hydrogenated silicon nitride glass (SiN:H, H atomic fraction 20%) represented by Si44N62H26, reaction Si-N + H2O → Si-OH + H-N of one molecule with one Si-N bond, at one 1.79 Å bond picked for a low transition state and for a low product, with the attacked Si bonded to 1 H and 3 N, and the leaving N to 1 H and 2 Si at angles of 109° and 136° to the bond, in the product | r2SCAN+rVV10 (remark: the glass is a bond-switching model) | Si(attacked)–N(leaving) distance: 2.46 Å | interatomic distance from the attacked Si center to the O of the reacting molecule: 1.66 Å | distance between the O of the molecule and the transferred H: 2.34 Å | separation between the departing nitrogen and the hydrogen being transferred: 1.02 Å
amorphous hydrogenated silicon carbonitride (a-SiCN:H) containing 39 at.% hydrogen (Si36N22C28H54 model), reaction Si-N + H2S → Si-SH + H-N of one molecule with one Si-N bond, at one 1.73 Å bond picked as typical, with the attacked Si bonded to 2 N and 2 C, and the leaving N to 1 H and 2 Si at angles of 121° and 123° to the bond, with the molecule beside it, before it reacts | r2SCAN+rVV10 (remark: the glass is a bond-switching model) | Si(attacked)–N(leaving) distance: 1.72 Å | interatomic distance from the attacked Si center to the S of the reacting molecule: 4.70 Å | distance between the S of the molecule and the transferred H: 1.34 Å | separation between the departing nitrogen and the hydrogen being transferred: 3.42 Å
SiN:H (Si-rich, amorphous, H content 13 at.%, model Si52N56H16), reaction Si-N + H2 → Si-H + H-N of one molecule with one Si-N bond, at one 1.79 Å bond picked for a low product, with the attacked Si bonded to 3 N and 1 Si, and the leaving N to 3 Si at angles of 111° and 128° to the bond, in the product | r2SCAN+rVV10 (remark: the glass is a bond-switching model) | Si(attacked)–N(leaving) distance: 2.62 Å | r(Si_attacked–H_mol) for the molecule's attacking atom: 1.48 Å | H–H separation between the attacking and transferring atoms of the molecule: 2.80 Å | separation between the departing nitrogen and the hydrogen being transferred: 1.02 Å